Computed values

r2SCAN run on CuInGeS4 in I-4, 300 K finished: 50% thermal conductivity accumulation frequency = 40 cm-1, 90% thermal conductivity accumulation frequency = 65 cm-1
r2SCAN+rVV10 run on Ga4GeSb2Te in I-42m, 600 K finished: 50% thermal conductivity accumulation frequency = 40 cm-1, 90% thermal conductivity accumulation frequency = 84 cm-1
r2SCAN+rVV10 run on WMo3Te2Se6 in P-6m2, 600 K finished: 50% thermal conductivity accumulation frequency = 65 cm-1, 90% thermal conductivity accumulation frequency = 117 cm-1
r2SCAN run on Cu2ZnGeTe2S2 in C2, at 300 K finished: 50% thermal conductivity accumulation frequency = 37 cm-1, 90% thermal conductivity accumulation frequency = 60 cm-1
r2SCAN run on scandium oxysulfide in P-3m1, 300 K finished: 50% thermal conductivity accumulation frequency = 133 cm-1, 90% thermal conductivity accumulation frequency = 269 cm-1
r2SCAN+rVV10 run on cesium magnesium bromide in P6_3/mmc, 300 K finished: 50% thermal conductivity accumulation frequency = 58 cm-1, 90% thermal conductivity accumulation frequency = 226 cm-1
r2SCAN+rVV10 run on Bi2Te2S in P2_1/m, 300 K finished: 50% thermal conductivity accumulation frequency = 37 cm-1, 90% thermal conductivity accumulation frequency = 98 cm-1
r2SCAN+rVV10 run on SrCa2Se3 in P-3m1, 300 K finished: 50% thermal conductivity accumulation frequency = 79 cm-1, 90% thermal conductivity accumulation frequency = 130 cm-1
r2SCAN run on Sr2SnO(PO4)2 in C2/c, 600 K finished: 50% thermal conductivity accumulation frequency = 79 cm-1, 90% thermal conductivity accumulation frequency = 575 cm-1
r2SCAN+U run on MgFeAlO4 in P4_122, 600 K finished: 50% thermal conductivity accumulation frequency = 84 cm-1, 90% thermal conductivity accumulation frequency = 156 cm-1
r2SCAN+U run on Zn2CoTeO6 in C2/c, 600 K finished: 50% thermal conductivity accumulation frequency = 54 cm-1, 90% thermal conductivity accumulation frequency = 117 cm-1
r2SCAN run on Ba2WMoO8 in I-4, 300 K finished: 50% thermal conductivity accumulation frequency = 44 cm-1, 90% thermal conductivity accumulation frequency = 146 cm-1
r2SCAN+rVV10 run on PSe in C2/m, 300 K finished: 50% thermal conductivity accumulation frequency = 67 cm-1, 90% thermal conductivity accumulation frequency = 149 cm-1
r2SCAN run on ruthenium monoboride in P-6m2, 300 K finished: 50% thermal conductivity accumulation frequency = 173 cm-1, 90% thermal conductivity accumulation frequency = 240 cm-1
r2SCAN+U run on Ca3Mn2Si3O12 in I4_1/a, 300 K finished: 50% thermal conductivity accumulation frequency = 62 cm-1, 90% thermal conductivity accumulation frequency = 250 cm-1
r2SCAN run on SrCu2S2 in Pnma, 300 K finished: 50% thermal conductivity accumulation frequency = 39 cm-1, 90% thermal conductivity accumulation frequency = 112 cm-1
r2SCAN+rVV10 run on AgMn2GeTe4 in I-42m, 300 K finished: 50% thermal conductivity accumulation frequency = 23 cm-1, 90% thermal conductivity accumulation frequency = 77 cm-1
r2SCAN run on La6Sb4O12Te3 in Fd-3m, 300 K finished: 50% thermal conductivity accumulation frequency = 32 cm-1, 90% thermal conductivity accumulation frequency = 76 cm-1
r2SCAN run on Ti3NbN4 in Pm-3m, 300 K finished: 50% thermal conductivity accumulation frequency = 129 cm-1, 90% thermal conductivity accumulation frequency = 216 cm-1
r2SCAN+rVV10 run on MgSnSb2 in I-42d, 600 K finished: 50% thermal conductivity accumulation frequency = 25 cm-1, 90% thermal conductivity accumulation frequency = 58 cm-1
r2SCAN run on CsGa3(SeO3)2F6 in P6_3mc, 600 K finished: 50% thermal conductivity accumulation frequency = 43 cm-1, 90% thermal conductivity accumulation frequency = 274 cm-1
r2SCAN run on sulvanite Cu3VS4 in P-43m, 300 K finished: 50% thermal conductivity accumulation frequency = 35 cm-1, 90% thermal conductivity accumulation frequency = 76 cm-1
r2SCAN run on Cr2ZrS4 in C2/m, 300 K finished: 50% thermal conductivity accumulation frequency = 65 cm-1, 90% thermal conductivity accumulation frequency = 149 cm-1
r2SCAN run on BaAl2TeO6 in C2/c, 300 K finished: 50% thermal conductivity accumulation frequency = 53 cm-1, 90% thermal conductivity accumulation frequency = 271 cm-1